Relaxed structures from a DFT study of F at the Σ9 (114)[1-10] symmetric tilt grain boundary in fcc Cu

They can include metastable forms and reference structures, such as a clean host or a free molecule. Learned potentials proposed many of the starting structures, and made any amorphous part.

A slab (216 Cu and 1 F atoms), relaxed in r2SCAN with the first 32 atoms held:
217
Lattice="10.1135 0 0 5.0567 10.727 0 0 0 35.8" pbc="T T F"
Cu 0.633 1.252 16.306
Cu 3.161 1.252 16.306
Cu 5.69 1.252 16.306
Cu 8.218 1.252 16.306
Cu 4.426 5.955 16.878
Cu 6.954 5.955 16.878
Cu 9.482 5.955 16.878
Cu 12.01 5.955 16.878
Cu 6.954 10.02 17.302
Cu 9.482 10.02 17.302
Cu 12.01 10.02 17.302
Cu 14.539 10.02 17.302
Cu 1.897 2.639 17.849
Cu 4.426 2.639 17.849
Cu 6.954 2.639 17.849
Cu 9.482 2.639 17.849
Cu 5.69 8.003 17.95
Cu 8.218 8.003 17.95
Cu 10.746 8.003 17.95
Cu 13.274 8.003 17.95
Cu 3.161 4.656 18.496
Cu 5.69 4.656 18.496
Cu 8.218 4.656 18.496
Cu 10.746 4.656 18.496
Cu 0.633 0.592 18.92
Cu 3.161 0.592 18.92
Cu 5.69 0.592 18.92
Cu 8.218 0.592 18.92
Cu 4.426 6.616 19.492
Cu 6.954 6.616 19.492
Cu 9.482 6.616 19.492
Cu 12.01 6.616 19.492
Cu 5.681 8.277 6.499
Cu 8.21 8.278 6.499
Cu 10.738 8.277 6.499
Cu 13.267 8.277 6.499
Cu 4.418 6.104 6.948
Cu 6.946 6.104 6.949
Cu 9.474 6.105 6.949
Cu 12.003 6.104 6.948
Cu 6.945 10.294 7.474
Cu 9.474 10.294 7.474
Cu 12.002 10.294 7.474
Cu 14.53 10.293 7.475
Cu 3.153 4.06 7.903
Cu 5.681 4.06 7.903
Cu 8.209 4.06 7.903
Cu 10.738 4.06 7.902
Cu 4.417 8.009 8.539
Cu 6.945 8.009 8.539
Cu 9.474 8.009 8.539
Cu 12.002 8.009 8.539
Cu 3.152 1.515 8.579
Cu 5.68 1.515 8.579
Cu 8.209 1.515 8.579
Cu 10.737 1.515 8.579
Cu 4.415 5.664 9.336
Cu 6.944 5.664 9.336
Cu 9.473 5.664 9.336
Cu 12.001 5.664 9.336
Cu 5.683 9.897 9.588
Cu 8.211 9.897 9.588
Cu 10.739 9.897 9.589
Cu 13.268 9.897 9.589
Cu 1.888 3.264 9.945
Cu 4.417 3.264 9.945
Cu 6.945 3.264 9.945
Cu 9.474 3.264 9.945
Cu 5.682 7.437 10.584
Cu 8.21 7.437 10.584
Cu 10.739 7.437 10.584
Cu 13.267 7.437 10.584
Cu 1.893 0.964 10.774
Cu 4.421 0.964 10.774
Cu 6.949 0.964 10.775
Cu 9.478 0.964 10.774
Cu 3.154 5.005 11.397
Cu 5.683 5.005 11.398
Cu 8.211 5.005 11.397
Cu 10.739 5.005 11.398
Cu 4.422 9.293 11.66
Cu 6.95 9.293 11.66
Cu 9.479 9.294 11.66
Cu 12.007 9.293 11.661
Cu 3.16 2.7 12.143
Cu 5.688 2.7 12.143
Cu 8.217 2.7 12.143
Cu 10.745 2.7 12.143
Cu 4.423 6.779 12.63
Cu 6.951 6.779 12.63
Cu 9.479 6.779 12.63
Cu 12.008 6.779 12.63
Cu 0.633 0.368 12.875
Cu 3.161 0.368 12.875
Cu 5.69 0.368 12.876
Cu 8.219 0.368 12.875
Cu 4.425 4.416 13.566
Cu 6.954 4.416 13.566
Cu 9.482 4.416 13.567
Cu 12.011 4.417 13.567
Cu 5.69 8.623 13.687
Cu 8.218 8.623 13.688
Cu 10.747 8.622 13.688
Cu 13.275 8.623 13.688
Cu 1.899 2.12 14.314
Cu 4.427 2.119 14.313
Cu 6.956 2.119 14.313
Cu 9.484 2.12 14.314
Cu 3.162 6.211 14.731
Cu 5.69 6.211 14.73
Cu 8.218 6.211 14.731
Cu 10.747 6.211 14.731
Cu 6.956 10.402 14.882
Cu 9.484 10.402 14.882
Cu 12.012 10.402 14.882
Cu 14.541 10.402 14.882
Cu 4.426 8.119 15.766
Cu 6.954 8.119 15.765
Cu 9.482 8.119 15.766
Cu 12.011 8.118 15.766
Cu 3.161 3.863 15.871
Cu 5.689 3.863 15.869
Cu 8.217 3.863 15.87
Cu 10.746 3.863 15.87
Cu 4.424 9.227 19.929
Cu 6.953 9.228 19.93
Cu 9.48 9.228 19.927
Cu 12.009 9.227 19.927
Cu 3.162 2.755 20.033
Cu 5.69 2.755 20.036
Cu 8.218 2.755 20.033
Cu 10.747 2.756 20.032
Cu 3.163 5.038 20.914
Cu 5.692 5.038 20.915
Cu 8.22 5.038 20.914
Cu 10.748 5.039 20.915
Cu 1.897 0.849 21.069
Cu 4.427 0.849 21.069
Cu 6.954 0.849 21.07
Cu 9.483 0.849 21.068
Cu 5.692 7.482 21.485
Cu 8.22 7.483 21.484
Cu 10.748 7.484 21.484
Cu 13.277 7.483 21.484
Cu 1.896 3.26 22.111
Cu 4.423 3.26 22.114
Cu 6.957 3.26 22.114
Cu 9.484 3.26 22.111
Cu 5.689 9.781 22.231
Cu 8.218 9.781 22.232
Cu 10.746 9.78 22.229
Cu 13.274 9.781 22.232
Cu 4.425 5.728 22.921
Cu 6.955 5.728 22.921
Cu 9.482 5.731 22.92
Cu 12.011 5.731 22.919
Cu 3.157 1.418 23.169
Cu 5.686 1.421 23.176
Cu 8.216 1.418 23.169
Cu 10.744 1.419 23.172
Cu 4.424 8.061 23.652
Cu 6.952 8.061 23.653
Cu 9.48 8.063 23.653
Cu 12.01 8.063 23.653
Cu 3.149 3.931 24.145
Cu 5.686 3.923 24.135
Cu 8.223 3.931 24.145
Cu 10.743 3.932 24.143
Cu 6.947 10.369 24.397
Cu 9.477 10.37 24.396
Cu 12.002 10.37 24.396
Cu 14.532 10.369 24.398
Cu 3.154 6.322 25.021
Cu 5.685 6.321 25.018
Cu 8.216 6.321 25.021
Cu 10.742 6.326 25.016
Cu 1.886 2.079 25.224
Cu 4.407 2.076 25.224
Cu 6.956 2.076 25.224
Cu 9.478 2.079 25.223
Cu 5.681 8.626 25.845
Cu 8.21 8.625 25.846
Cu 10.738 8.627 25.846
Cu 13.265 8.625 25.846
Cu 4.417 4.52 26.201
Cu 6.948 4.52 26.201
Cu 9.487 4.532 26.235
Cu 11.991 4.531 26.235
Cu 0.623 0.3 26.455
Cu 3.151 0.297 26.455
Cu 5.68 0.3 26.459
Cu 8.209 0.297 26.455
Cu 5.681 2.638 27.249
Cu 4.42 6.877 27.206
Cu 6.941 6.877 27.206
Cu 9.471 6.884 27.212
Cu 12.004 6.885 27.212
Cu 3.127 2.641 27.289
Cu 8.235 2.641 27.289
Cu 10.738 2.647 27.302
Cu 6.947 9.414 27.886
Cu 9.473 9.423 27.89
Cu 12.003 9.424 27.889
Cu 14.528 9.414 27.886
Cu 3.181 4.939 28.301
Cu 5.681 4.925 28.316
Cu 8.182 4.94 28.301
Cu 10.738 4.986 28.352
Cu 0.625 0.713 28.829
Cu 3.151 0.736 28.843
Cu 5.682 0.723 28.846
Cu 8.213 0.736 28.843
Cu 4.439 2.901 29.294
Cu 6.923 2.901 29.294
Cu 1.96 2.888 29.388
Cu 9.402 2.89 29.387
F 10.738 3.986 30.384

A slab (216 Cu and 1 F atoms), relaxed in r2SCAN with the first 32 atoms held:
217
Lattice="10.1135 0 0 5.0567 10.727 0 0 0 35.8" pbc="T T F"
Cu 0.633 1.252 16.306
Cu 3.161 1.252 16.306
Cu 5.69 1.252 16.306
Cu 8.218 1.252 16.306
Cu 4.426 5.955 16.878
Cu 6.954 5.955 16.878
Cu 9.482 5.955 16.878
Cu 12.01 5.955 16.878
Cu 6.954 10.02 17.302
Cu 9.482 10.02 17.302
Cu 12.01 10.02 17.302
Cu 14.539 10.02 17.302
Cu 1.897 2.639 17.849
Cu 4.426 2.639 17.849
Cu 6.954 2.639 17.849
Cu 9.482 2.639 17.849
Cu 5.69 8.003 17.95
Cu 8.218 8.003 17.95
Cu 10.746 8.003 17.95
Cu 13.274 8.003 17.95
Cu 3.161 4.656 18.496
Cu 5.69 4.656 18.496
Cu 8.218 4.656 18.496
Cu 10.746 4.656 18.496
Cu 0.633 0.592 18.92
Cu 3.161 0.592 18.92
Cu 5.69 0.592 18.92
Cu 8.218 0.592 18.92
Cu 4.426 6.616 19.492
Cu 6.954 6.616 19.492
Cu 9.482 6.616 19.492
Cu 12.01 6.616 19.492
Cu 5.681 8.278 6.5
Cu 8.21 8.278 6.5
Cu 10.738 8.278 6.5
Cu 13.266 8.278 6.5
Cu 4.417 6.105 6.948
Cu 6.945 6.105 6.949
Cu 9.474 6.106 6.95
Cu 12.002 6.105 6.949
Cu 6.945 10.295 7.475
Cu 9.474 10.295 7.475
Cu 12.002 10.294 7.475
Cu 14.53 10.294 7.475
Cu 3.152 4.061 7.903
Cu 5.68 4.061 7.903
Cu 8.209 4.061 7.904
Cu 10.737 4.061 7.903
Cu 4.417 8.009 8.54
Cu 6.945 8.01 8.54
Cu 9.474 8.01 8.54
Cu 12.002 8.01 8.54
Cu 3.152 1.516 8.579
Cu 5.68 1.515 8.58
Cu 8.208 1.515 8.58
Cu 10.737 1.515 8.58
Cu 4.415 5.664 9.336
Cu 6.944 5.664 9.336
Cu 9.472 5.664 9.336
Cu 12 5.664 9.336
Cu 5.682 9.897 9.589
Cu 8.211 9.897 9.589
Cu 10.739 9.897 9.589
Cu 13.267 9.897 9.589
Cu 1.888 3.264 9.945
Cu 4.417 3.265 9.946
Cu 6.945 3.264 9.946
Cu 9.474 3.264 9.945
Cu 5.682 7.437 10.585
Cu 8.21 7.437 10.584
Cu 10.738 7.438 10.585
Cu 13.267 7.437 10.584
Cu 1.893 0.964 10.774
Cu 4.421 0.964 10.775
Cu 6.949 0.964 10.775
Cu 9.478 0.964 10.775
Cu 3.154 5.005 11.398
Cu 5.683 5.006 11.398
Cu 8.211 5.005 11.398
Cu 10.739 5.005 11.399
Cu 4.422 9.294 11.66
Cu 6.95 9.294 11.66
Cu 9.479 9.294 11.661
Cu 12.007 9.294 11.661
Cu 3.159 2.7 12.143
Cu 5.688 2.7 12.143
Cu 8.217 2.7 12.143
Cu 10.745 2.7 12.143
Cu 4.422 6.779 12.631
Cu 6.951 6.779 12.63
Cu 9.479 6.78 12.631
Cu 12.008 6.78 12.631
Cu 0.633 0.368 12.875
Cu 3.161 0.368 12.876
Cu 5.69 0.368 12.876
Cu 8.218 0.368 12.876
Cu 4.425 4.417 13.566
Cu 6.954 4.417 13.566
Cu 9.482 4.417 13.567
Cu 12.011 4.417 13.567
Cu 5.69 8.623 13.687
Cu 8.218 8.623 13.688
Cu 10.746 8.623 13.688
Cu 13.275 8.623 13.688
Cu 1.899 2.12 14.314
Cu 4.427 2.12 14.313
Cu 6.956 2.12 14.313
Cu 9.484 2.12 14.314
Cu 3.162 6.211 14.731
Cu 5.69 6.211 14.731
Cu 8.218 6.211 14.731
Cu 10.747 6.211 14.731
Cu 6.955 10.402 14.882
Cu 9.484 10.402 14.882
Cu 12.012 10.402 14.882
Cu 14.541 10.402 14.882
Cu 4.426 8.119 15.766
Cu 6.954 8.119 15.766
Cu 9.482 8.119 15.766
Cu 12.011 8.119 15.766
Cu 3.161 3.864 15.871
Cu 5.689 3.863 15.869
Cu 8.217 3.863 15.87
Cu 10.746 3.863 15.87
Cu 4.425 9.228 19.93
Cu 6.953 9.229 19.93
Cu 9.48 9.229 19.928
Cu 12.01 9.229 19.928
Cu 3.162 2.755 20.032
Cu 5.69 2.755 20.035
Cu 8.218 2.755 20.032
Cu 10.747 2.755 20.031
Cu 3.164 5.039 20.913
Cu 5.692 5.038 20.915
Cu 8.219 5.038 20.914
Cu 10.748 5.039 20.914
Cu 1.898 0.849 21.07
Cu 9.483 0.849 21.07
Cu 4.428 0.85 21.071
Cu 6.953 0.85 21.071
Cu 5.692 7.483 21.485
Cu 8.22 7.485 21.483
Cu 10.748 7.485 21.484
Cu 13.277 7.485 21.483
Cu 1.897 3.259 22.108
Cu 4.424 3.259 22.111
Cu 6.956 3.259 22.111
Cu 9.483 3.259 22.108
Cu 5.69 9.781 22.233
Cu 8.219 9.783 22.234
Cu 10.746 9.782 22.232
Cu 13.274 9.782 22.234
Cu 4.426 5.728 22.921
Cu 6.954 5.728 22.921
Cu 9.482 5.732 22.918
Cu 12.012 5.732 22.918
Cu 3.158 1.42 23.173
Cu 5.687 1.424 23.183
Cu 8.216 1.42 23.173
Cu 10.744 1.421 23.174
Cu 4.423 8.061 23.652
Cu 6.953 8.061 23.652
Cu 9.48 8.064 23.653
Cu 12.01 8.064 23.652
Cu 3.155 3.928 24.138
Cu 5.686 3.922 24.135
Cu 8.218 3.928 24.138
Cu 10.743 3.93 24.134
Cu 6.947 10.37 24.399
Cu 9.476 10.372 24.4
Cu 12.003 10.372 24.4
Cu 14.532 10.37 24.4
Cu 3.157 6.321 25.02
Cu 5.685 6.318 25.018
Cu 8.214 6.321 25.02
Cu 10.742 6.324 25.018
Cu 1.886 2.081 25.229
Cu 4.406 2.08 25.235
Cu 6.958 2.08 25.235
Cu 9.478 2.081 25.228
Cu 5.681 8.622 25.843
Cu 8.209 8.627 25.844
Cu 10.738 8.627 25.844
Cu 13.267 8.627 25.844
Cu 4.417 4.518 26.206
Cu 6.947 4.518 26.206
Cu 9.476 4.521 26.209
Cu 12.002 4.521 26.209
Cu 0.624 0.3 26.452
Cu 3.15 0.3 26.461
Cu 5.68 0.3 26.461
Cu 8.211 0.3 26.461
Cu 4.419 6.872 27.207
Cu 6.943 6.872 27.207
Cu 9.467 6.885 27.207
Cu 12.008 6.885 27.207
Cu 3.113 2.644 27.311
Cu 5.681 2.638 27.259
Cu 8.249 2.644 27.311
Cu 10.738 2.647 27.317
Cu 6.95 9.407 27.885
Cu 9.475 9.418 27.888
Cu 12.001 9.419 27.888
Cu 14.526 9.407 27.885
Cu 3.157 4.935 28.311
Cu 5.681 4.929 28.317
Cu 8.205 4.935 28.31
Cu 10.738 4.97 28.278
Cu 0.625 0.685 28.814
Cu 3.161 0.725 28.843
Cu 5.682 0.728 28.85
Cu 8.203 0.726 28.844
Cu 4.436 2.909 29.3
Cu 6.927 2.909 29.3
Cu 1.948 2.919 29.413
Cu 9.415 2.92 29.412
F 10.738 3.169 30.8

A slab (215 Cu and 1 F atoms), relaxed in r2SCAN with the first 32 atoms held:
216
Lattice="10.1135 0 0 5.0567 10.727 0 0 0 35.8" pbc="T T F"
Cu 0.633 1.252 16.306
Cu 3.161 1.252 16.306
Cu 5.69 1.252 16.306
Cu 8.218 1.252 16.306
Cu 4.426 5.955 16.878
Cu 6.954 5.955 16.878
Cu 9.482 5.955 16.878
Cu 12.01 5.955 16.878
Cu 6.954 10.02 17.302
Cu 9.482 10.02 17.302
Cu 12.01 10.02 17.302
Cu 14.539 10.02 17.302
Cu 1.897 2.639 17.849
Cu 4.426 2.639 17.849
Cu 6.954 2.639 17.849
Cu 9.482 2.639 17.849
Cu 5.69 8.003 17.95
Cu 8.218 8.003 17.95
Cu 10.746 8.003 17.95
Cu 13.274 8.003 17.95
Cu 3.161 4.656 18.496
Cu 5.69 4.656 18.496
Cu 8.218 4.656 18.496
Cu 10.746 4.656 18.496
Cu 0.633 0.592 18.92
Cu 3.161 0.592 18.92
Cu 5.69 0.592 18.92
Cu 8.218 0.592 18.92
Cu 4.426 6.616 19.492
Cu 6.954 6.616 19.492
Cu 9.482 6.616 19.492
Cu 12.01 6.616 19.492
Cu 5.68 8.273 6.495
Cu 8.208 8.273 6.496
Cu 10.737 8.274 6.496
Cu 13.265 8.273 6.495
Cu 4.416 6.1 6.945
Cu 6.944 6.1 6.945
Cu 9.473 6.101 6.945
Cu 12.001 6.1 6.945
Cu 6.944 10.29 7.472
Cu 9.473 10.29 7.472
Cu 12.001 10.29 7.471
Cu 14.529 10.29 7.472
Cu 3.151 4.056 7.901
Cu 5.679 4.056 7.9
Cu 8.208 4.056 7.9
Cu 10.736 4.056 7.9
Cu 4.415 8.005 8.536
Cu 6.943 8.005 8.536
Cu 9.472 8.005 8.536
Cu 12.001 8.005 8.536
Cu 3.151 1.512 8.575
Cu 5.679 1.511 8.576
Cu 8.207 1.511 8.576
Cu 10.736 1.511 8.577
Cu 4.414 5.66 9.333
Cu 6.943 5.66 9.333
Cu 9.471 5.66 9.333
Cu 11.999 5.66 9.333
Cu 5.681 9.893 9.586
Cu 8.21 9.893 9.586
Cu 10.738 9.893 9.586
Cu 13.266 9.893 9.586
Cu 1.887 3.26 9.943
Cu 4.416 3.261 9.943
Cu 6.944 3.26 9.943
Cu 9.473 3.26 9.943
Cu 5.681 7.434 10.581
Cu 8.209 7.434 10.581
Cu 10.737 7.434 10.581
Cu 13.266 7.434 10.581
Cu 1.892 0.96 10.772
Cu 4.42 0.96 10.772
Cu 6.948 0.96 10.772
Cu 9.476 0.96 10.773
Cu 3.153 5.003 11.396
Cu 5.681 5.003 11.395
Cu 8.21 5.003 11.395
Cu 10.738 5.003 11.396
Cu 4.421 9.29 11.658
Cu 6.949 9.29 11.658
Cu 9.478 9.29 11.659
Cu 12.006 9.29 11.659
Cu 3.159 2.697 12.141
Cu 5.687 2.697 12.141
Cu 8.216 2.698 12.141
Cu 10.744 2.698 12.141
Cu 4.422 6.778 12.629
Cu 6.95 6.778 12.628
Cu 9.478 6.778 12.629
Cu 12.007 6.778 12.629
Cu 0.632 0.365 12.873
Cu 3.16 0.365 12.874
Cu 5.689 0.365 12.874
Cu 8.217 0.365 12.874
Cu 4.424 4.415 13.564
Cu 6.953 4.415 13.564
Cu 9.481 4.415 13.565
Cu 12.01 4.415 13.565
Cu 5.689 8.621 13.687
Cu 8.217 8.621 13.687
Cu 10.745 8.621 13.688
Cu 13.274 8.621 13.688
Cu 1.898 2.119 14.313
Cu 4.427 2.118 14.312
Cu 6.955 2.118 14.312
Cu 9.484 2.118 14.312
Cu 3.161 6.21 14.73
Cu 5.689 6.21 14.73
Cu 8.217 6.21 14.73
Cu 10.746 6.21 14.73
Cu 6.954 10.402 14.882
Cu 9.483 10.402 14.882
Cu 12.011 10.402 14.882
Cu 14.54 10.402 14.882
Cu 4.425 8.118 15.766
Cu 6.953 8.118 15.766
Cu 9.481 8.118 15.766
Cu 12.01 8.118 15.765
Cu 3.161 3.863 15.87
Cu 5.689 3.862 15.868
Cu 8.217 3.863 15.869
Cu 10.746 3.863 15.869
Cu 4.426 9.229 19.931
Cu 6.953 9.228 19.932
Cu 9.482 9.229 19.93
Cu 12.01 9.229 19.929
Cu 3.163 2.754 20.03
Cu 5.691 2.754 20.036
Cu 8.219 2.753 20.03
Cu 10.748 2.754 20.029
Cu 3.166 5.037 20.912
Cu 5.692 5.037 20.917
Cu 8.219 5.037 20.913
Cu 10.749 5.038 20.912
Cu 1.898 0.848 21.071
Cu 4.426 0.849 21.074
Cu 6.957 0.849 21.074
Cu 9.485 0.848 21.072
Cu 5.692 7.484 21.489
Cu 8.219 7.484 21.485
Cu 10.749 7.484 21.481
Cu 13.279 7.484 21.485
Cu 1.898 3.257 22.103
Cu 4.423 3.254 22.11
Cu 6.959 3.254 22.111
Cu 9.484 3.257 22.103
Cu 5.691 9.784 22.244
Cu 8.217 9.783 22.237
Cu 10.747 9.781 22.239
Cu 13.277 9.782 22.237
Cu 4.424 5.725 22.921
Cu 6.957 5.725 22.922
Cu 9.483 5.724 22.917
Cu 12.011 5.724 22.916
Cu 3.151 1.417 23.182
Cu 5.688 1.42 23.182
Cu 8.225 1.417 23.181
Cu 10.745 1.424 23.179
Cu 9.483 8.057 23.647
Cu 12.008 8.058 23.647
Cu 4.425 8.065 23.656
Cu 6.954 8.064 23.656
Cu 3.15 3.914 24.139
Cu 5.687 3.916 24.13
Cu 8.224 3.914 24.139
Cu 10.744 3.917 24.134
Cu 6.935 10.376 24.422
Cu 9.471 10.37 24.403
Cu 12.011 10.37 24.403
Cu 14.547 10.376 24.423
Cu 3.155 6.311 25.016
Cu 5.686 6.322 25.011
Cu 8.217 6.311 25.016
Cu 10.743 6.315 25.017
Cu 4.404 2.071 25.234
Cu 6.963 2.071 25.234
Cu 1.873 2.064 25.254
Cu 9.494 2.065 25.254
Cu 5.683 8.633 25.848
Cu 8.223 8.618 25.824
Cu 10.74 8.624 25.839
Cu 13.256 8.618 25.823
Cu 4.42 4.513 26.195
Cu 6.948 4.513 26.195
Cu 9.481 4.513 26.209
Cu 12 4.512 26.209
Cu 3.134 0.29 26.47
Cu 5.682 0.297 26.456
Cu 8.231 0.29 26.47
Cu 0.626 0.308 26.6
Cu 5.683 2.638 27.25
Cu 4.42 6.86 27.194
Cu 6.944 6.86 27.195
Cu 9.471 6.883 27.204
Cu 12.008 6.884 27.203
Cu 3.109 2.646 27.306
Cu 8.256 2.646 27.306
Cu 10.739 2.633 27.358
Cu 14.499 9.342 27.849
Cu 6.981 9.343 27.85
Cu 9.482 9.414 27.884
Cu 11.998 9.414 27.884
Cu 3.162 4.94 28.302
Cu 5.683 4.935 28.306
Cu 8.204 4.94 28.302
Cu 10.74 4.969 28.278
Cu 3.213 0.735 28.808
Cu 8.155 0.735 28.808
Cu 5.684 0.733 28.858
Cu 4.443 2.925 29.289
Cu 6.924 2.926 29.289
Cu 1.979 2.998 29.411
Cu 9.388 3 29.411
F 10.739 2.802 30.752

A slab (216 Cu and 1 F atoms), relaxed in r2SCAN with the first 32 atoms held:
217
Lattice="10.1135 0 0 5.0567 10.727 0 0 0 35.8" pbc="T T F"
Cu 0.633 1.252 16.306
Cu 3.161 1.252 16.306
Cu 5.69 1.252 16.306
Cu 8.218 1.252 16.306
Cu 4.426 5.955 16.878
Cu 6.954 5.955 16.878
Cu 9.482 5.955 16.878
Cu 12.01 5.955 16.878
Cu 6.954 10.02 17.302
Cu 9.482 10.02 17.302
Cu 12.01 10.02 17.302
Cu 14.539 10.02 17.302
Cu 1.897 2.639 17.849
Cu 4.426 2.639 17.849
Cu 6.954 2.639 17.849
Cu 9.482 2.639 17.849
Cu 5.69 8.003 17.95
Cu 8.218 8.003 17.95
Cu 10.746 8.003 17.95
Cu 13.274 8.003 17.95
Cu 3.161 4.656 18.496
Cu 5.69 4.656 18.496
Cu 8.218 4.656 18.496
Cu 10.746 4.656 18.496
Cu 0.633 0.592 18.92
Cu 3.161 0.592 18.92
Cu 5.69 0.592 18.92
Cu 8.218 0.592 18.92
Cu 4.426 6.616 19.492
Cu 6.954 6.616 19.492
Cu 9.482 6.616 19.492
Cu 12.01 6.616 19.492
Cu 5.682 8.275 6.497
Cu 8.21 8.275 6.497
Cu 10.739 8.275 6.498
Cu 13.267 8.275 6.497
Cu 4.418 6.102 6.947
Cu 6.947 6.102 6.947
Cu 9.475 6.103 6.948
Cu 12.003 6.102 6.947
Cu 6.946 10.292 7.473
Cu 9.474 10.292 7.473
Cu 12.003 10.292 7.473
Cu 14.531 10.292 7.473
Cu 3.153 4.059 7.902
Cu 5.681 4.058 7.902
Cu 8.209 4.058 7.902
Cu 10.738 4.058 7.902
Cu 4.417 8.007 8.538
Cu 6.945 8.007 8.538
Cu 9.474 8.007 8.538
Cu 12.002 8.007 8.538
Cu 3.152 1.513 8.578
Cu 5.681 1.513 8.578
Cu 8.209 1.513 8.578
Cu 10.737 1.513 8.578
Cu 4.416 5.662 9.335
Cu 6.944 5.662 9.335
Cu 9.473 5.662 9.335
Cu 12.001 5.662 9.334
Cu 5.683 9.895 9.588
Cu 8.211 9.895 9.588
Cu 10.74 9.895 9.587
Cu 13.268 9.895 9.587
Cu 1.889 3.262 9.944
Cu 4.417 3.262 9.944
Cu 6.945 3.262 9.944
Cu 9.474 3.262 9.944
Cu 5.682 7.436 10.583
Cu 8.211 7.436 10.583
Cu 10.739 7.436 10.583
Cu 13.267 7.436 10.582
Cu 1.893 0.962 10.774
Cu 4.421 0.962 10.773
Cu 6.95 0.962 10.773
Cu 9.478 0.962 10.774
Cu 3.154 5.004 11.397
Cu 5.683 5.004 11.397
Cu 8.211 5.004 11.397
Cu 10.74 5.004 11.397
Cu 4.422 9.292 11.66
Cu 6.951 9.292 11.66
Cu 9.479 9.292 11.659
Cu 12.007 9.292 11.66
Cu 3.16 2.699 12.142
Cu 5.688 2.699 12.142
Cu 8.217 2.699 12.142
Cu 10.745 2.699 12.142
Cu 4.423 6.779 12.63
Cu 6.951 6.779 12.629
Cu 9.48 6.779 12.63
Cu 12.008 6.779 12.63
Cu 0.633 0.367 12.875
Cu 3.162 0.367 12.875
Cu 5.69 0.367 12.875
Cu 8.219 0.367 12.875
Cu 4.426 4.416 13.566
Cu 6.954 4.415 13.566
Cu 9.482 4.416 13.566
Cu 12.011 4.416 13.566
Cu 5.69 8.622 13.688
Cu 8.219 8.622 13.688
Cu 10.747 8.622 13.688
Cu 13.275 8.622 13.688
Cu 1.899 2.119 14.313
Cu 4.428 2.119 14.313
Cu 6.956 2.119 14.313
Cu 9.484 2.119 14.313
Cu 3.162 6.211 14.73
Cu 5.691 6.211 14.73
Cu 8.219 6.211 14.73
Cu 10.747 6.211 14.73
Cu 6.956 10.402 14.882
Cu 9.485 10.402 14.882
Cu 12.013 10.402 14.882
Cu 14.541 10.402 14.882
Cu 4.426 8.118 15.766
Cu 6.955 8.118 15.766
Cu 9.483 8.118 15.766
Cu 12.011 8.118 15.766
Cu 3.161 3.863 15.871
Cu 5.689 3.863 15.87
Cu 8.217 3.863 15.87
Cu 10.746 3.863 15.87
Cu 4.425 9.228 19.927
Cu 6.953 9.226 19.928
Cu 9.482 9.228 19.927
Cu 12.01 9.227 19.926
Cu 3.162 2.756 20.033
Cu 5.692 2.755 20.037
Cu 8.217 2.755 20.037
Cu 10.747 2.755 20.033
Cu 3.164 5.038 20.914
Cu 5.691 5.037 20.915
Cu 8.222 5.037 20.915
Cu 10.749 5.038 20.915
Cu 1.898 0.849 21.069
Cu 4.427 0.849 21.069
Cu 6.955 0.848 21.069
Cu 9.483 0.85 21.069
Cu 5.691 7.481 21.485
Cu 8.221 7.481 21.485
Cu 10.749 7.483 21.481
Cu 13.277 7.483 21.482
Cu 1.898 3.261 22.113
Cu 4.425 3.26 22.113
Cu 6.955 3.264 22.124
Cu 9.485 3.26 22.113
Cu 5.69 9.78 22.229
Cu 8.218 9.78 22.229
Cu 10.747 9.779 22.229
Cu 13.275 9.78 22.229
Cu 4.425 5.727 22.922
Cu 6.955 5.725 22.92
Cu 9.484 5.727 22.922
Cu 12.011 5.727 22.921
Cu 3.157 1.419 23.172
Cu 5.686 1.418 23.17
Cu 8.217 1.417 23.171
Cu 10.746 1.419 23.172
Cu 6.953 8.061 23.649
Cu 12.009 8.06 23.648
Cu 4.425 8.06 23.65
Cu 9.481 8.06 23.65
Cu 3.155 3.929 24.149
Cu 10.747 3.929 24.148
Cu 5.676 3.929 24.152
Cu 8.226 3.929 24.152
Cu 6.947 10.368 24.398
Cu 9.474 10.368 24.393
Cu 12.004 10.367 24.395
Cu 14.535 10.368 24.394
Cu 3.157 6.319 25.019
Cu 5.686 6.319 25.017
Cu 8.214 6.319 25.017
Cu 10.743 6.319 25.018
Cu 1.89 2.076 25.228
Cu 4.41 2.073 25.223
Cu 6.947 2.073 25.214
Cu 9.483 2.073 25.223
Cu 5.684 8.623 25.84
Cu 8.209 8.623 25.84
Cu 10.734 8.629 25.836
Cu 13.272 8.628 25.836
Cu 4.401 4.534 26.245
Cu 6.948 4.524 26.202
Cu 9.494 4.534 26.244
Cu 12.004 4.535 26.246
Cu 0.624 0.297 26.459
Cu 3.152 0.296 26.459
Cu 5.679 0.296 26.454
Cu 8.21 0.296 26.454
Cu 4.426 6.885 27.205
Cu 6.946 6.867 27.207
Cu 9.466 6.884 27.205
Cu 12.002 6.896 27.17
Cu 3.139 2.646 27.295
Cu 5.68 2.635 27.256
Cu 8.212 2.635 27.256
Cu 10.753 2.646 27.295
Cu 6.946 9.4 27.88
Cu 9.471 9.416 27.884
Cu 12.002 9.409 27.877
Cu 14.534 9.416 27.884
Cu 5.702 4.912 28.326
Cu 8.191 4.912 28.325
Cu 3.216 4.975 28.36
Cu 10.676 4.976 28.36
Cu 5.686 0.704 28.844
Cu 8.209 0.704 28.844
Cu 0.631 0.713 28.851
Cu 3.149 0.713 28.851
Cu 4.455 2.847 29.303
Cu 9.438 2.847 29.303
Cu 6.947 2.881 29.299
Cu 1.891 2.792 29.411
F 12.002 4.816 29.917
